Calculated properties

SnSr₂S₃ (C2/c, monoclinic) by r2SCAN meta-GGA (remark: doubtful) → reciprocal of the direction-averaged inverse hole effective mass 0.489 m_e
AuSnAs (C2) by LAK (remark: doubtful: the gap is so narrow that the bands may be inverted) → reciprocal of the direction-averaged inverse hole effective mass 0.229 m_e
SrGa2S4 (I422) by DFT-LDA → reciprocal of the direction-averaged inverse hole effective mass 0.794 m_e, isotropic shear modulus μ (Hill approximation) 28.50 GPa, Hill-averaged Young's modulus 71.29 GPa, elastic stiffness coefficient c11 75.69 GPa, elastic stiffness coefficient c12 27.78 GPa, elastic stiffness coefficient c13 26.02 GPa
ordered Hg₀.₅Zn₀.₅Se (Pna2₁, orthorhombic) by BLYP+D3 (remark: doubtful: the gap is so narrow that the bands may be inverted) → reciprocal of the direction-averaged inverse hole effective mass 0.073 m_e